{"compound": "TiPtTe4", "space_group": "P2/m", "system": "at 6 GPa", "method": "PBE+D3(BJ)", "longest distance from Te to its first shell of neighbours [Å]": 2.741, "change in volume [%]": -8.781}
{"compound": "CrMnTe2", "space_group": "Pnnm", "system": "+1.5% biaxial strain in the (001) plane", "method": "LDA", "longest distance from Te to its first shell of neighbours [Å]": 2.699, "strain normal to the (001) plane [%]": -1.158}
{"compound": "ordered PbSe0.6Te0.4", "space_group": "C2/m", "system": "-0.8% biaxial strain in the (0001) plane", "method": "r²SCAN", "longest distance from Te to its first shell of neighbours [Å]": 3.236, "strain normal to the (0001) plane [%]": 0.832}
{"compound": "Hg4SeTe2S", "space_group": "Aem2", "method": "GGA-PBEsol", "longest distance from Te to its first shell of neighbours [Å]": 2.819}
{"compound": "manganese(II) telluride (MnTe)", "space_group": "Cmcm", "system": "+1.5% biaxial strain in the (001) plane", "method": "GGA-PBEsol", "longest distance from Te to its first shell of neighbours [Å]": 2.865, "strain normal to the (001) plane [%]": -1.435}
{"compound": "iron monotelluride (FeTe)", "space_group": "Cmme", "system": "+2.4% biaxial strain in the (001) plane", "method": "rev-vdW-DF2", "longest distance from Te to its first shell of neighbours [Å]": 2.539, "strain normal to the (001) plane [%]": -1.717}
{"compound": "NbWS3Te", "space_group": "Pmm2", "system": "+2.4% uniaxial strain along [001]", "method": "PBE+D3(BJ)", "longest distance from Te to its first shell of neighbours [Å]": 2.788, "mean transverse strain [%]": -0.563}
{"compound": "Mg3SeTe2", "space_group": "Imm2", "system": "+0.75% biaxial strain in the (010) plane", "method": "r²SCAN", "longest distance from Te to its first shell of neighbours [Å]": 2.800, "strain normal to the (010) plane [%]": -0.641}